With r2SCAN ΔSCF on r2SCAN+rVV10 geometries, we obtain for an N atom (bonded to 2 C and Zr; one of 2 alike) of intact adsorbed Zr(NMe2)4 on hydroxylated m-ZrO2(-111) at a bridging OH coverage of 4.5 nm⁻² (adsorption density 0.75 nm⁻²) (remark: its lab check passed, but had no case like this; a bond of the surface opens) a N 1s BE (vs. E_vac of the adsorbate-free surface, one-point calibration to experiment) of 402.26 eV.